Computed values

Formula & Symmetry & Method & Result \\
\hline
Y$_{2}$NbRh$_{5}$Ga$_{2}$ & P4/mbm, tetragonal & r2SCAN meta-GGA & occupation n_4s per Ga atom 1.1; band center ε_4s − E$_{F}$ of occupied Ga states -7.46 eV; occupation n_4p per Ga atom 2.1; band center ε_4p − E$_{F}$ of occupied Ga states -3.59 eV \\
Pt$_{9}$Sn$_{2}$Bi & P4/mmm, tetragonal & r2SCAN meta-GGA & occupation n_5d per Pt atom 9.1; band center ε_5d − E$_{F}$ of occupied Pt states -3.58 eV; occupation n_5s per Sn atom 1.4; band center ε_5s − E$_{F}$ of occupied Sn states -8.64 eV; occupation n_5p per Sn atom 2.5; band center ε_5p − E$_{F}$ of occupied Sn states -5.71 eV \\
Na$_{3}$Li$_{2}$SbO$_{5}$ & C2/m, monoclinic & r2SCAN meta-GGA & occupation n_5s per Sb atom 0.7; barycentre of the filled part of the Sb 5s band referenced to the valence band edge E$_{v}$ -7.14 eV; occupation n_5p per Sb atom 1.1; barycentre of the filled part of the Sb 5p band referenced to the valence band edge E$_{v}$ -3.73 eV; occupation n_2p per O atom 5.2; barycentre of the filled part of the O 2p band referenced to the valence band edge E$_{v}$ -1.48 eV \\
C$_{13}$H$_{8}$BrNOS & P2$_{1}$, monoclinic & r2SCAN+rVV10 & occupation n_2p per N atom 3.5; barycentre of the filled part of the N 2p band referenced to the valence band edge E$_{v}$ -3.25 eV; occupation n_3p per S atom 2.6; barycentre of the filled part of the S 3p band referenced to the valence band edge E$_{v}$ -5.09 eV; occupation n_4p per Br atom 5.0; barycentre of the filled part of the Br 4p band referenced to the valence band edge E$_{v}$ -2.33 eV \\
BaV$_{2}$TeO$_{8}$ & P2$_{1}$/c, monoclinic & r2SCAN meta-GGA & occupation n_5p per Ba atom 5.9; barycentre of the filled part of the Ba 5p band referenced to the valence band edge E$_{v}$ -10.80 eV; occupation n_3d per V atom 2.9; barycentre of the filled part of the V 3d band referenced to the valence band edge E$_{v}$ -3.45 eV; occupation n_5s per Te atom 1.4; barycentre of the filled part of the Te 5s band referenced to the valence band edge E$_{v}$ -8.04 eV \\
Am2Ta2O7 & Fd-3m & r2SCAN meta-GGA & occupation n_2p per O atom 4.8; band center ε_2p − E$_{F}$ of occupied O states -6.52 eV \\
BaTa2O6 & Pmma & r2SCAN meta-GGA & occupation n_5p per Ba atom 5.9; barycentre of the filled part of the Ba 5p band referenced to the valence band edge E$_{v}$ -11.07 eV; occupation n_5d per Ta atom 2.3; barycentre of the filled part of the Ta 5d band referenced to the valence band edge E$_{v}$ -3.90 eV; occupation n_2p per O atom 5.0; barycentre of the filled part of the O 2p band referenced to the valence band edge E$_{v}$ -2.44 eV \\
Ag$_{4}$Au$_{2}$Sn$_{3}$ & C2/m, monoclinic & r2SCAN meta-GGA & occupation n_4d per Ag atom 9.8; band center ε_4d − E$_{F}$ of occupied Ag states -4.95 eV; occupation n_5d per Au atom 9.7; band center ε_5d − E$_{F}$ of occupied Au states -4.89 eV; occupation n_5s per Sn atom 1.7; band center ε_5s − E$_{F}$ of occupied Sn states -7.32 eV \\
Nb$_{9}$Pt$_{4}$Ge & I4/mcm, tetragonal & r2SCAN meta-GGA & occupation n_4p per Ge atom 2.9; band center ε_4p − E$_{F}$ of occupied Ge states -3.81 eV \\
Sc$_{6}$PtZn$_{5}$ & Cmmm, orthorhombic & r2SCAN meta-GGA & occupation n_3d per Sc atom 2.1; band center ε_3d − E$_{F}$ of occupied Sc states -1.81 eV; occupation n_5d per Pt atom 9.0; band center ε_5d − E$_{F}$ of occupied Pt states -3.86 eV; occupation n_3d per Zn atom 9.9; band center ε_3d − E$_{F}$ of occupied Zn states -7.30 eV \\
wadeite-type Rb$_{2}$TiSi$_{3}$O$_{9}$ & - & r2SCAN meta-GGA & occupation n_2p per O atom 5.1; barycentre of the filled part of the O 2p band referenced to the valence band edge E$_{v}$ -2.53 eV \\
BaAg6F12 & R-3m & r2SCAN meta-GGA & occupation n_4d per Ag atom 9.5; barycentre of the filled part of the Ag 4d band referenced to the valence band edge E$_{v}$ -2.45 eV; occupation n_5p per Ba atom 6.0; barycentre of the filled part of the Ba 5p band referenced to the valence band edge E$_{v}$ -10.91 eV; occupation n_2p per F atom 5.7; barycentre of the filled part of the F 2p band referenced to the valence band edge E$_{v}$ -3.80 eV \\
HfZrTiNi$_{2}$Pd$_{2}$As$_{4}$ & Pm, monoclinic & r2SCAN meta-GGA & occupation n_5d per Hf atom 3.1; band center ε_5d − E$_{F}$ of occupied Hf states -3.31 eV; occupation n_4d per Zr atom 3.1; band center ε_4d − E$_{F}$ of occupied Zr states -3.00 eV; occupation n_3d per Ti atom 2.9; band center ε_3d − E$_{F}$ of occupied Ti states -2.19 eV \\
HgGa2TeS3 & P1 & r2SCAN+rVV10 & occupation n_5d per Hg atom 9.9; barycentre of the filled part of the Hg 5d band referenced to the valence band edge E$_{v}$ -6.43 eV; occupation n_4s per Ga atom 1.0; barycentre of the filled part of the Ga 4s band referenced to the valence band edge E$_{v}$ -7.45 eV; occupation n_4p per Ga atom 1.8; occupation n_5s per Te atom 1.7 \\
Tb$_{2}$AlGe$_{3}$ & Pnma, orthorhombic & r2SCAN meta-GGA & occupation n_4p per Ge atom 2.9; band center ε_4p − E$_{F}$ of occupied Ge states -3.15 eV \\
Ag$_{14}$AuAs & Amm2, orthorhombic & r2SCAN meta-GGA & occupation n_4d per Ag atom 9.9; band center ε_4d − E$_{F}$ of occupied Ag states -4.72 eV; occupation n_5d per Au atom 9.8; band center ε_5d − E$_{F}$ of occupied Au states -4.40 eV; occupation n_4s per As atom 1.9; band center ε_4s − E$_{F}$ of occupied As states -10.83 eV \\